HSE06 run on (11-20) wurtzite MgO surface, thickness t = 5.0 Å finished: valence band maximum below the vacuum level = 6.39 eV [measured: MgO (Fm-3m): ionisation energy = 9.1 eV (UPS)]
HSE06 run on (100) GeSi3 surface (C2/m, No. 12), slab thickness 18.9 Å, H-passivated finished: valence band maximum below the vacuum level = 4.99 eV
PBEsol+D3(BJ) run on 4H-SnS2 (P6_3mc, No. 186), atomically thin sheet, 1-layer-thick film finished: valence band maximum below the vacuum level = 6.65 eV [measured: SnS2 (P-3m1): ionisation energy = 6.54 eV]
HSE06@PBE run on H-LaBO3 (P21/m), (010) surface, 5.1 Å film finished: valence band maximum below the vacuum level = 7.73 eV
PBE+D3(BJ) run on GaInSe2 (P3m1, No. 156), atomically thin sheet, 2 ML finished: valence band maximum below the vacuum level = 5.65 eV
PBE run on (11-20) In3NAsSb surface (P3m1, No. 156), thickness t = 4.2 Å finished: valence band maximum below the vacuum level = 5.12 eV
PBE+D3 run on (11-20) Al2PAs surface (R3m, No. 160), thickness t = 9.9 Å finished: valence band maximum below the vacuum level = 5.43 eV
HSE06@PBE run on (110) chalcopyrite SnMgAs2 surface, thickness t = 8.6 Å finished: valence band maximum below the vacuum level = 5.54 eV